{"compound": "K2Ca3Ge8", "space_group": "R-3m", "method": "r2SCAN", "magnetic moment [μB per atom]": 0.00}
{"compound": "CaCu₃O₄", "space_group": "Pm3̄n, cubic", "method": "PBE", "magnetic moment [μB per atom]": 0.00}
{"compound": "TiAuAl", "space_group": "P6₃/mmc, hexagonal", "method": "r2SCAN", "magnetic moment [μB per atom]": 0.00}
{"compound": "VOF", "space_group": "P213", "method": "PBE", "magnetic moment [μB per atom]": 0.67}